{"compound": "BeS2", "space_group": "Pa-3", "method": "DFT-HSE06", "remark": "without LO-TO splitting", "highest zone-center phonon frequency [cm-1]": 542}
{"compound": "orthorhombic KCaBrCl₄", "space_group": "Pnma, no. 62", "method": "HSEsol", "remark": "without LO-TO splitting", "highest zone-center phonon frequency [cm-1]": 294}
{"compound": "monoclinic Na₃Ca₄(N₃)₃F₈", "space_group": "C2/m, no. 12", "method": "r²SCANh", "remark": "without LO-TO splitting", "highest zone-center phonon frequency [cm-1]": 2213}
{"compound": "HfTiO4", "space_group": "P212121", "method": "DFT-r2SCAN", "remark": "without LO-TO splitting", "highest zone-center phonon frequency [cm-1]": 830}
{"compound": "rhombohedral Hf₂O(SO₄)₃", "space_group": "R3̄c, no. 167", "method": "DFT-r2SCAN", "remark": "without LO-TO splitting", "highest zone-center phonon frequency [cm-1]": 1244}
{"compound": "Na14Cu7Ti5Sn2O28", "space_group": "P-1", "method": "r²SCAN+U", "remark": "without LO-TO splitting", "highest zone-center phonon frequency [cm-1]": 660}
{"compound": "orthorhombic AlSnF₅", "space_group": "P2₁2₁2₁, no. 19", "method": "DFT-r2SCAN", "remark": "without LO-TO splitting", "highest zone-center phonon frequency [cm-1]": 722}
{"compound": "monoclinic LuCdF₅", "space_group": "Cc, no. 9", "method": "PBE0", "remark": "without LO-TO splitting", "highest zone-center phonon frequency [cm-1]": 522}
{"compound": "orthorhombic CsLuGeO₄", "space_group": "Pna2₁, no. 33", "method": "r²SCANh", "remark": "without LO-TO splitting", "highest zone-center phonon frequency [cm-1]": 907}
{"compound": "rhombohedral Ca₇Si₁₆O₃₉", "space_group": "R3, no. 146", "method": "DFT-r2SCAN", "remark": "without LO-TO splitting", "highest zone-center phonon frequency [cm-1]": 1248}
{"compound": "triclinic Cs₂Rb₃KTa₂O₈", "space_group": "P1, no. 1", "method": "PBE0", "remark": "without LO-TO splitting", "highest zone-center phonon frequency [cm-1]": 857}
{"compound": "orthorhombic K₂CdSiTe₂Se₂", "space_group": "Fmm2, no. 42", "method": "r²SCANh", "remark": "without LO-TO splitting", "highest zone-center phonon frequency [cm-1]": 403}
{"compound": "tetragonal NaBaCdGaS₄", "space_group": "I4̄, no. 82", "method": "DFT-r2SCAN", "remark": "without LO-TO splitting", "highest zone-center phonon frequency [cm-1]": 348}
{"compound": "BaPbTi2O6", "space_group": "I4mm", "method": "r²SCANh", "remark": "without LO-TO splitting", "highest zone-center phonon frequency [cm-1]": 826}
{"compound": "Sr3Sc2Si3O12", "space_group": "Ia-3d", "method": "r²SCAN0", "remark": "without LO-TO splitting", "highest zone-center phonon frequency [cm-1]": 997}
{"compound": "calcite-type AlBO₃", "space_group": "R3̄c, no. 167", "method": "DFT-r2SCAN", "remark": "without LO-TO splitting", "highest zone-center phonon frequency [cm-1]": 1265}
{"compound": "pyrite-type MgTe2", "space_group": "Pa-3", "method": "HSEsol", "remark": "without LO-TO splitting", "highest zone-center phonon frequency [cm-1]": 228}
{"compound": "Ti2Sn3O10", "space_group": "Cmm2", "method": "DFT-HSE06", "remark": "without LO-TO splitting", "highest zone-center phonon frequency [cm-1]": 795}
{"compound": "rhombohedral ZnBe₂N₂", "space_group": "R3̄m, no. 166", "method": "DFT-r2SCAN", "remark": "without LO-TO splitting", "highest zone-center phonon frequency [cm-1]": 856}
{"compound": "monoclinic Sc₂Si₄O₁₁", "space_group": "C2/c, no. 15", "method": "DFT-r2SCAN", "remark": "without LO-TO splitting", "highest zone-center phonon frequency [cm-1]": 1207}
{"compound": "rhombohedral KLiLu₂O₄", "space_group": "R3m, no. 160", "method": "DFT-HSE06", "remark": "without LO-TO splitting", "highest zone-center phonon frequency [cm-1]": 709}
{"compound": "LaNb3O6", "space_group": "P6322", "method": "r²SCANh", "remark": "without LO-TO splitting", "highest zone-center phonon frequency [cm-1]": 716}
{"compound": "tetragonal RbBa₂SiO₄F", "space_group": "I4/mcm, no. 140", "method": "DFT-r2SCAN", "remark": "without LO-TO splitting", "highest zone-center phonon frequency [cm-1]": 890}
{"compound": "cubic In₄SnS₄", "space_group": "Pa3̄, no. 205", "method": "HSEsol", "remark": "without LO-TO splitting", "highest zone-center phonon frequency [cm-1]": 332}